Task: estimate the HSE06 result for a defect pair of carbon on a lattice site and antimony on a lattice site in Si (spin-polarized, total moment 1 μB at charge state 0 and 0 μB at charge state -1) (remark: such values missed their lab check).
Answer: full width at half maximum of the emission band at 0 K for hole capture at charge -1 0.17 eV

Task: estimate the DD-r2SCAN result for a defect pair of phosphorus replacing carbon and a carbon monovacancy in 4H-SiC (space group P6_3mc) (hexagonal–hexagonal C site pair, spin magnetic moment per defect of 1 μB at charge 0 and 0 μB at charge -1) (remark: one charge is never the lowest (negative U); such values missed their lab check).
Answer: emission FWHM at 0 K for electron capture in charge state 0 0.35 eV

Q: What does HISS give for Ti on Hf's site next to interstitial N in monoclinic HfO2 (space group P21/c) (net spin 0 μB at charge +3 and 1 μB at charge +2, in a metastable form at charge +2) (remark: it has rearranged away from the named sites; the host also self-traps holes; such values missed their lab check)?
A: The full width at half maximum of the emission band at 0 K for hole capture at charge +2 is 0.57 eV.